TaPtS2Se2 [P3m1], Nb_{Ta} center, 1 in every 4 substituted
functional: HSE06
remark: doubtful: it includes the strain energy of another functional's geometry
energy of substitution: 0.0 eV

CsRbK2Sr4Bi4 [I4mm]
functional: PET-OMat-S (machine-learned potential)
ΔEf: -0.7 eV per atom

yttrium tin carbide Y3SnC [R-3m], O_{C} center, 1 in every 7 substituted
functional: SevenNet-0 (machine-learned potential)
energy of substitution: -4.5 eV

Tl2InBiBr6 [R3], I substituting for Br (site 2 of 2), 1 in 18
functional: HISS
calculated largest energy gap near the Fermi level: 2.216 eV
calculated E_gap (HOMO-LUMO): 2.216 eV

Hf2CoSn [P21/m]
functional: r²SCAN
density of electronic states g(E) within roughly 0.4 eV on either side of the Fermi level: 0.693 states/eV per atom

CdHgTe2 [P3m1], neutral Te vacancy (site 2 of 6), 36-atom cell, from the pure elements
functional: MACE-MPA-0 (machine-learned potential)
formation enthalpy: 2.8 eV

nickel tin telluride NiSnTe4 [P2/m], neutral Vac_{Te} center (next to 2 Ni), 24-atom supercell, referenced to the pure elements
functional: HSE06
remark: doubtful: it includes the strain energy of another functional's geometry
formation enthalpy: 0.3 eV

(110) intermetallic WNi3Zn2 surface [P4/mmm], 11.3 Å thick film
functional: HSE06
E_vac − EF: 4.4 eV